When the aqueous oxidation of the Si-Si bond of Si(SiH3)F2-SiH3 (a cluster model of silicon) by peracetic acid with HF (3 further explicit waters, etchant at 1 mol/L, its parts already together, multistep oxidation) is calculated with LC-ωPBE-D3(BJ)/SMD//B3LYP-D4 (remark: this method missed its lab check), the Gibbs free energy of activation ΔG‡ at 25 °C for the greatest climb from the reactants or any previously reached minimum is 71.5 kJ/mol and the log10 of the reaction rate per bond in 1/s from the Eyring equation at 25 °C with the preassociated etchant complex at 1 M is 0.3.
We ran HSE06 ΔSCF on r²SCAN+rVV10 geometries on a C atom (bonded to 3 H and N; one of 2 alike) of intact adsorbed HNMe2 on amorphous Si3N4 slab terminated by NH2 (4.3 nm⁻²) and NH (4.3 nm⁻²) (coverage 0.86 per nm²) (remark: not checked against measurements; one small patch, and a learned potential made the glass; the surface is metastable, as it has a lower form) and found that its core-level C 1s binding-energy shift (relative to C bonded to 3 H and N in gaseous HNMe2) is -1.33 eV.
When H interstitial in amorphous In-Ga-O (In:Ga = 1:5) (180-atom sample no. 2) is calculated with DD-PBE0 + transition-state theory with r²SCAN prefactors (remark: a learned potential made the glass; the activation energy is too high, to judge by measurements), the activation energy of diffusion for the defect in the +1 charge state, 100–400 °C is 1.21 eV and the log10 of the Arrhenius prefactor of the diffusivity in cm²/s for charge +1 between 100 and 400 °C is -2.6.
When Au_i in quartz (SiO2) (space group P3221) (net spin 0 μB at charge +1 and 1 μB at charge 0) is calculated with hybrid DFT (HSE06) (remark: one charge is never the lowest (negative U); such energies were too low in their lab check), the vertical PL energy, conduction band electron captured by the defect at q = +1 is 0.70 eV, the vertical absorption energy for exciting an electron from the defect at charge 0 to the conduction band is 4.40 eV, the vertical emission energy for radiative capture of a hole by the defect in charge state 0 is 3.42 eV and the vertical optical ionization energy, hole to the valence band, initial charge state +1 is 7.12 eV.
We ran binary-encounter-Bethe (BEB) theory on Hartree-Fock orbitals with an ωB97M-V threshold on gaseous Sb(SiMe3) (name: (trimethylsilyl)antimony) (remark: not checked against measurements) and found that its maximum total ionisation cross section by electron impact is 17.6 Å² and its electron impact energy at maximum σ_ion is 60 eV.
When migration of the O interstitial in TaN (space group P-6m2) (at the highest saddle for diffusion in three dimensions, O next to 1 N and 3 Ta) is calculated with DFT (r2SCAN) (remark: rough, from a coarse k-mesh), the relaxation volume is 9.8 Å^3.
When Ti-for-B substitution in a suspended h-BN monolayer is calculated with hybrid DFT (HSE06) (remark: depends on the cell's size; not checked against measurements), the formation energy when neutral (from hcp Ti and α-B) is 3.35 eV.
When the gas-phase reaction Al(Me-amd)(CH3)2 → Al(CH3)3 + CH3NCNCH3 (Me-amd: N,N'-dimethylacetamidinate) is calculated with rev-vdW-DF2//PBE0-D3(BJ) (remark: not checked against measurements), the molar reaction enthalpy at 298 K is 250.3 kJ/mol.
We ran r²SCAN+rVV10 on Si-doped m-ZrO2 (P21/c), 6.25 cat% Si (stress-free, one quasi-random Zr30Si2O64 cell) and found that its effective coordination number of Si is 4.0, its average bond length lav of Si is 1.667 Å, its effective coordination number of Zr is 6.5, its average bond length lav of Zr is 2.132 Å, its effective coordination number of O is 3.1 and its average bond length lav of O is 2.077 Å.
When Ta at the Σ7 (0001) twist grain boundary in hcp Ru (one solute atom per 1.33 nm²) is calculated with DFT (r2SCAN) (remark: not checked against measurements), the free surface segregation energy E_seg (bulk Ru substitutional reference, as-cleaved solute site, exothermic negative) is -0.36 eV.
We ran ωB97X-D3(BJ) on the first-order saddle point along the gas-phase silylation pathway from BCl3 + Si2H6 to BCl2SiH3 + SiH3Cl (singlet path) and found that its r_Si–Cl (forming bond) is 2.57 Å and its Mayer bond order of the incipient Si···Cl bond is 0.33.
We ran harmonic transition-state theory on r²SCAN+rVV10//rev-vdW-DF2 on *WCl5 + *SiH3 → *WCl4 + *SiH3Cl on Si-terminated tetragonal-phase WSi2(112) (remark: the same calculation in rev-vdW-DF2 missed its lab check on barriers; the saddle is mainly another motion than the bond's breaking; a reactant or product has no intact minimum; further bonds break past the saddle) and found that its log10 of the forward rate constant in site⁻¹ s⁻¹ at 200 °C and unit coverages is 8.2, its log10 of the forward rate constant in site⁻¹ s⁻¹ at 300 °C and unit coverages is 8.7 and its log10 of the forward rate constant in site⁻¹ s⁻¹ at 400 °C and unit coverages is 9.0.